Simulation summary

ωB97M-V/C-PCM//B3LYP-D4 predicts that the aqueous cleavage of the Mo-O bond of MoO2(OH)-OMoO2OH (a cluster model of MoO3) by H2SO4 (3 further explicit waters, etchant at 1 mol/L, its parts already together, a path on which the metal first binds the new group) (remark: this method missed its lab check; no saddle was found, so a constrained structure stands in for it; in ωB97M-V/SMD it lies below a neighboring minimum, so is no barrier from that side; includes the metal's uptake of water; the metal may hold too few waters; forms with a further bridge, which can be much lower, were left out) has a relative free energy of TS2 at 25 °C (Mo-O cleavage, separated reactants taken as zero) of 27.3 kJ mol⁻¹.
PBE0-D3(BJ)/SMD//B3LYP-D4 predicts that the solution-phase oxidation by HO2⁻ of the Ge–Si linkage in Ge(SiH3)(OH)2–SiH3 (a cluster mimicking SiGe, with water as solvent) (1 further explicit water, etchant at 1 mol/L, multistep oxidation) (remark: this method missed its lab check; no saddle was found, so a constrained structure stands in for it; with so few waters the separated reactants lie too high, so the etchant seems too reactive) has a relative free energy of TS2 at 25 °C (Ge-Si cleavage, separated reactants taken as zero) of 6.3 kJ mol⁻¹.
ωB97M-V/C-PCM//B3LYP-D4 gives the reaction Si(OSiH3)3-OH + HF + HCl (aq, Si-O cleavage, SiO2 cluster model) (associative reaction path, 1 M etchant as a preformed complex, 3 added explicit waters) (remark: this method missed its lab check; in ωB97M-V/SMD it lies below a neighboring minimum, so is no barrier from that side) a relative Gibbs energy of TS2 (hydrogen transfer, 25 °C, separated reactants as zero) of 49.3 kJ mol⁻¹, a TS3 free energy referenced to the free reactants (H transfer, 25 °C) of 36.5 kJ mol⁻¹ and a ΔG‡ of TS4 (H transfer) measured from the separated reactants at 25 °C of 36.5 kJ mol⁻¹.
DLPNO-CCSD(T)/CBS//B3LYP-D4 plus ωB97M-V/SMD solvation predicts that the aqueous cleavage of the Ge-O bond of GeH3-OH by H2O2 (keeping its O-O bond) (3 additional explicit water molecules, 1 M etchant, associative mechanism) (remark: this method missed its lab check; no saddle was found, so a constrained structure stands in for it) has a relative free energy of TS2 at 25 °C (Ge-O cleavage, separated reactants taken as zero) of 33.3 kJ mol⁻¹.
ωB97M-V/C-PCM//B3LYP-D4 predicts that the aqueous cleavage of the B-F bond of [B(OH)F2-F]⁻ by water (3 further explicit waters, in pure water, dissociative path) (remark: this method missed its lab check; no saddle was found, so a constrained structure stands in for it; in ωB97M-V/SMD it lies below a neighboring minimum, so is no barrier from that side) has a Gibbs free energy of TS2 (B–O bond formation with H transfer) relative to the separated reactants at 25 °C of 82.0 kJ mol⁻¹.
LC-ωPBE-D3(BJ)/SMD//B3LYP-D4 gives the Si-Sn bond-breaking step in wet etching of SiGeSn (modeled by the SiF3-SnH3 cluster) by liquid water (3 additional explicit water molecules, pure water, associative mechanism) (remark: this method missed its lab check; in ωB97M-V/SMD it lies below a neighboring minimum, so is no barrier from that side) a relative Gibbs energy of TS2 (hydrogen transfer, 25 °C, separated reactants as zero) of 11.8 kJ mol⁻¹.
r2SCAN-D4/SMD//B3LYP-D4 gives OH⁻-induced splitting of Ge(GeH3)(SiH3)(OH)-SiH3 (SiGe model cluster) at its Ge–Si bond under aqueous conditions (3 additional explicit water molecules, 1 M etchant, associative mechanism) (remark: this method missed its lab check; no saddle was found, so a constrained structure stands in for it) a relative free energy of TS2 at 25 °C (Ge-Si cleavage, separated reactants taken as zero) of 82.7 kJ mol⁻¹.
ωB97M-V/C-PCM//B3LYP-D4 gives aqueous Si-O scission with the HF/H3O⁺ pair as the etchant (Si(OH)2F-OSiH3 cluster for SiO2) (associative reaction path, 1 M etchant as a preformed complex, 3 added explicit waters) (remark: this method missed its lab check; in ωB97M-V/SMD it lies below a neighboring minimum, so is no barrier from that side) a relative Gibbs energy of TS2 (hydrogen transfer, 25 °C, separated reactants as zero) of 36.8 kJ mol⁻¹.
ωB97M-V/C-PCM//B3LYP-D4 gives F⁻-induced rupture of the Si–Si bond in the model silicon cluster Si(SiH3)2(OH)-SiH3 in water with NH4⁺ present (associative reaction path, 1 M etchant as a preformed complex, 3 added explicit waters) (remark: this method missed its lab check; in ωB97M-V/SMD it lies below a neighboring minimum, so is no barrier from that side) a Gibbs free energy of TS2 (Si–Si bond cleavage) relative to the separated reactants at 25 °C of 61.5 kJ mol⁻¹ and a TS3 free energy referenced to the free reactants (H transfer, 25 °C) of 57.7 kJ mol⁻¹.
PBE0-D3(BJ)/SMD//B3LYP-D4 predicts that the aqueous cleavage of the Si-N bond of Si(NH2)2F-NHSiH3 (a cluster model of silicon nitride) by water (helped by acetic acid) (3 additional explicit water molecules, 1 M etchant, associative mechanism) (remark: this method missed its lab check; in ωB97M-V/SMD it lies below a neighboring minimum, so is no barrier from that side) has a relative Gibbs energy of TS2 (hydrogen transfer, 25 °C, separated reactants as zero) of -8.5 kJ mol⁻¹.
ωB97M-V/SMD//B3LYP-D4 gives the cleavage by aqueous HF of the P–O bond in the PSG cluster model PO(OH)2-OPO(OH)2 (3 additional explicit water molecules, 1 M etchant, associative mechanism) (remark: this method missed its lab check; in ωB97M-V/SMD it lies below a neighboring minimum, so is no barrier from that side) a relative Gibbs energy of TS2 (hydrogen transfer, 25 °C, separated reactants as zero) of 33.3 kJ mol⁻¹.
r2SCAN-D4/SMD//B3LYP-D4 predicts that the aqueous cleavage of the Ga-O bond of Ga(OH)2(H2O)-OZn(OH)(H2O)2 (a cluster model of an oxide of In, Ga, Zn or Sn, such as IGZO or ITO) by oxalic acid (3 added explicit waters, c(etchant) = 1 mol/L, via initial addition of the new group to the metal) (remark: this method missed its lab check; no saddle was found, so a constrained structure stands in for it; includes the metal's uptake of water; the metal may hold too few waters; forms with a further bridge, which can be much lower, were left out) has a G(TS2) − ΣG(isolated reactants) for the Ga–O bond-forming step at 25 °C of -40.7 kJ mol⁻¹ and a fourth transition-state free energy with respect to infinitely separated reactants (gallium–oxygen bond cleavage, 25 °C) of -31.2 kJ mol⁻¹.
PBE0-D3(BJ)/SMD//B3LYP-D4 gives the aqueous cleavage of the Ti-N bond of Ti(OOH)(OH)2-NHTi(OH)3 (a cluster model of titanium nitride in peroxide) by HF with H3O⁺ (reactants plus 3 explicit H2O, preformed etchant complex conc. 1 M, incoming group attaches to the metal first) (remark: this method missed its lab check; no saddle was found, so a constrained structure stands in for it; includes the metal's uptake of water; the metal may hold too few waters; forms with a further bridge, which can be much lower, were left out) a relative free energy of TS2 at 25 °C (Ti-N cleavage, separated reactants taken as zero) of -26.9 kJ mol⁻¹.
PBE0-D3(BJ)/SMD//B3LYP-D4 predicts that B-O cleavage by aqueous H2PO4⁻ etchant in a B(OH)2-OSi(OH)3 cluster model of BSG (borosilicate glass) (3 additional explicit water molecules, 1 M etchant, associative mechanism) (remark: this method missed its lab check; in ωB97M-V/SMD it lies below a neighboring minimum, so is no barrier from that side) has a relative Gibbs energy of TS2 (hydrogen transfer, 25 °C, separated reactants as zero) of 27.3 kJ mol⁻¹ and a ΔG(separated reactants → B-O cleavage TS3) at 25 °C of 33.4 kJ mol⁻¹.
ωB97M-V/SMD//B3LYP-D4 predicts that the aqueous cleavage of the Si-N bond of Si(NH2)2F-N(SiH3)2 (a cluster model of silicon nitride) by water (helped by H3PO4) (3 further explicit waters, etchant at 1 mol/L, associative path) (remark: this method missed its lab check; in ωB97M-V/SMD it lies below a neighboring minimum, so is no barrier from that side) has a relative Gibbs energy of TS2 (hydrogen transfer, 25 °C, separated reactants as zero) of 5.4 kJ mol⁻¹ and a ΔG(TS5) vs. separated reactants (H transfer, 25 °C) of -51.9 kJ mol⁻¹.
ωB97M-V/SMD//B3LYP-D4 gives the aqueous cleavage of the Si-N bond of SiF3-NHSiH3 (a cluster model of silicon nitride) by water (helped by acetic acid) (3 additional explicit water molecules, 1 M etchant, associative mechanism) (remark: this method missed its lab check; in ωB97M-V/SMD it lies below a neighboring minimum, so is no barrier from that side) a relative Gibbs energy of TS2 (hydrogen transfer, 25 °C, separated reactants as zero) of 7.0 kJ mol⁻¹.